DFT results

compound  symmetry  functional  result
Y-Ni-Pd compound Y6Ni2Pd  No. 71  r2SCAN meta-GGA  Im ε_inter at ħω = 3 eV 10; Im ε_inter at ħω = 5 eV 5.6
Cu6AmO8Cl  No. 225  r2SCAN meta-GGA  V/N 12.4 Å³ per atom
LaIr6Ge6 (lanthanum iridium germanide)  No. 191  r2SCAN meta-GGA  enthalpy of formation -0.34 eV/atom
Ta-Rh-Ir-Al compound TaRhIrAl  No. 119  r2SCAN meta-GGA  shear modulus 100 GPa; Young's modulus 266 GPa; Poisson's coefficient ν 0.33; ρ 14.1 g/cc; bulk modulus 257 GPa; universal anisotropy index A^U 0.90
Mg-Rh-Ir-In compound Mg3RhIr2In3  No. 189  r2SCAN meta-GGA  Vzz at the Mg nucleus -1.24 ×10²¹ V/m²; EFG asymmetry parameter η at the Mg site 0.84; magnitude of CQ(Mg) 5.95 MHz; position of the highest-frequency peak in the magnesium NQR spectrum 1.61 MHz; Vzz at the In nucleus 14.6 ×10²¹ V/m²; EFG asymmetry parameter η at the In site 0.57
NaNbN2  R-3m  r2SCAN meta-GGA  B0 143 GPa
La4BiAsSe2  No. 10  r2SCAN+rVV10  closest La–Se contact distance 3.05 Å; closest La–As contact distance 3.08 Å; closest La–Bi contact distance 3.19 Å
Tl2ZnSnF6 (thallium zinc tin fluoride)  No. 148  r2SCAN shifted to the HSE06 gap  optical absorption edge at 1 μm⁻¹ (direct transitions only) 3.74 eV; calculated blueshift of the absorption onset from the bandgap 0.04 eV; optical absorption edge at 10 μm⁻¹ (direct transitions only) 3.92 eV; α_dir(589 nm) 0.00 per μm; maximum theoretical PV efficiency for a 0.5-micrometer-thick absorber (direct absorption only) 0.4 %
AgInZrSe3 (silver indium zirconium selenide)  No. 11  r2SCAN+rVV10 shifted to the HSE06 gap  index of refraction for 589 nm light polarized perpendicular to the bc-plane 3.66; refractive index for 589 nm light polarised parallel to the b-axis 4.19; refractive index for 589 nm light polarised parallel to the c-axis 5.13
SrBeTh2N4 (strontium beryllium thorium nitride)  No. 63  r2SCAN meta-GGA  energy separation between the two highest valence bands 0.00 eV
Ba2ZnSbP  No. 11  r2SCAN+rVV10 shifted to the HSE06 gap  calculated blueshift of the absorption onset from the bandgap 0.46 eV; optical absorption edge at 10 μm⁻¹ (direct transitions only) 1.77 eV; α_dir(589 nm) 23 per μm; maximum theoretical PV efficiency for a 0.5-micrometer-thick absorber (direct absorption only) 20.2 %
Rb3Ba2NpTe6 (rubidium barium neptunium telluride)  No. 12  HSE06 hybrid DFT  calculated smallest direct gap 0.62 eV